molecular N2 at an interstitial site in a-InGaZnO4 generated with a cooling rate of 3 K/ps, averaged over void-adjacent sites by HSE06 (relaxed in HSE06) (remark: a learned potential made the glass; not checked against measurements; a lower hop is often missed; one hop doesn't show how mobile it is) → lowest barrier for an elementary N2 migration step at charge 0 1.71 eV
hydrogen interstitial defect in a-In-Y-O, In/Y = 5/1, avg. over sites by HSE06 (remark: a learned potential made the glass; not checked against measurements; in r2SCAN it would probably ionise first at some sites) → lowest E_m for one H jump from metal to metal, charge -1 0.80 eV